PBEsol gives Y2SrTiO6 (space group R32, no. 155) (at a pressure of 8 GPa) a ΔV/V of -6.932 %.

LDA gives ScIn2GaO6 (space group R3, no. 146) ((0001) in-plane biaxial strain of +2%, no out-of-plane cell relaxation) an effective mass of electrons of 0.26 mₑ.

PBE predicts that CoSO4 (space group Cmcm, no. 63) (ferromagnetic order) has a computed band gap of 0.49 eV.

PET-OMat-S (machine-learned potential) predicts that Ir2Co3Al5 (space group P-6m2, no. 187) has a Voigt–Reuss–Hill shear modulus of 38.24 GPa, a VRH-averaged elastic modulus E of 103.4 GPa, a stiffness matrix element C11 of 246.2 GPa, a stiffness matrix element C12 of 98.60 GPa, a stiffness matrix element C13 of 64.25 GPa and a stiffness matrix element C33 of 148.0 GPa.

MACE-MPA-0 (machine-learned potential) gives tetragonal BaO2 ((100) in-plane biaxial strain of -0.8%) a total energy per atom referenced to zero strain of 1.071 meV/atom and a half-trace of the in-plane stress tensor (compression negative) of -1.246 GPa.

LDA predicts that ZrSi2O6 (space group C2, no. 5) (+2.4% [010] uniaxial strain) has a computed band gap of 4.97 eV.

PBE predicts that infinite-layer SrFeO2 has a net magnetic moment μ of 0.80 μ_B/atom.

optB88-vdW predicts that Cs2Pb2Cl3Br3 (space group P-4m2, no. 115) ((001) in-plane biaxial strain of +2%, no out-of-plane cell relaxation) has an effective mass of electrons of 0.24 mₑ.